ωB97X-D3(BJ) run on gas-phase ligand-exchange pathway from Ni(tmeda)Cl2 + AlH(CH3)2 to NiH(tmeda)Cl + Al(CH3)2Cl, tmeda: tetramethylethylenediamine finished: bond length r(Ni–Cl) (reactant 1, reacting bond) = 2.21 Å, Mayer bond order in reactant 1 of the Ni–Cl bond involved in the reaction = 0.83, q_Hirshfeld(Ni) in the first reactant = 0.28 e, r(Al-H) for the reacting bond of reactant 2 = 1.59 Å, MBO(Al–H) for the reacting bond in the second reactant = 0.94, Hirshfeld atomic charge q(Al) in the second reactant = 0.55 e
ωB97X-D3(BJ) run on gas-phase ligand exchange Ni(CH2CHCH2)Cp + SiH2Cl2 → NiCpCl + SiH2ClCH2CHCH2 finished: distance between the newly bonded Ni and Cl atoms in the first product = 2.10 Å, Ni-Cl Mayer BO (bond formed, product 1) = 1.02, partial atomic charge (Hirshfeld) on Ni in product 1 = 0.26 e, Si-C bond length in the second product (bond formed by the reaction) = 1.87 Å, MBO(Si–C) for the new bond in the second product = 1.05, Hirshfeld charge at the Si center of the second product = 0.34 e
ωB97X-D3(BJ) run on the gas-phase ligand exchange NiCl2 + BH3 → NiHCl + BH2Cl finished: bond length r(Ni–Cl) (reactant 1, reacting bond) = 2.07 Å, Mayer bond order in reactant 1 of the Ni–Cl bond involved in the reaction = 1.15, q_Hirshfeld(Ni) in the first reactant = 0.41 e, r(B-H) for the reacting bond of reactant 2 = 1.20 Å, MBO(B–H) for the reacting bond in the second reactant = 0.98, Hirshfeld atomic charge q(B) in the second reactant = 0.18 e
ωB97X-D3(BJ) run on homogeneous gas reaction in which NiCl2 and Si2H6 swap ligands to yield NiHCl and SiH3SiH2Cl finished: bond length r(Ni–Cl) (reactant 1, reacting bond) = 2.07 Å, Mayer bond order in reactant 1 of the Ni–Cl bond involved in the reaction = 1.15, q_Hirshfeld(Ni) in the first reactant = 0.41 e, r(Si-H) for the reacting bond of reactant 2 = 1.49 Å, MBO(Si–H) for the reacting bond in the second reactant = 0.95, Hirshfeld charge of the reacting Si atom in the second reactant = 0.2 e